Calculated properties

Y<sub>4</sub>AuZn [No. 123]; HSE06; bulk modulus 56 GPa
double perovskite LiLa<sub>2</sub>NbO<sub>6</sub>, +1% biaxial strain in the (001) plane; PBEsol; calculated direct band gap 3.507 eV
PtNi<sub>3</sub> [No. 166]; LDA (VWN); DOS within ~0.4 eV of E<sub>F</sub> 1.620 states/eV per atom; degree of spin polarisation around E<sub>F</sub> -45.20 %; highest spin moment of any atom 0.636 Bohr magnetons
PbGe<sub>3</sub>O<sub>8</sub> [No. 10]; r2SCAN; enthalpy of formation -1.52 eV per atom
Zr2SSeTe2 [P3m1], -0.5% uniaxial strain along [11-20]; r²SCAN+D3(BJ); calculated energy gap 0.00 eV
Ti<sub>2</sub>GeN [No. 166]; PBEsol (remark: doubtful: the average over energy may be far from the value at the Fermi level itself, and can even change the other way); DOS within ~0.2 eV of E<sub>F</sub> 0.620 states/eV per atom
HfGe [Cmcm]; PBEsol; electron-phonon coupling constant λ 0.264; electronic mean free path at T = 300 K 10.46 nm
cesium silver thallium chloride Cs2AgTlCl6 [Fm-3m, #225]; SevenNet-l3i5+D3(BJ) (machine-learned potential); enthalpy of formation -1.37 eV per atom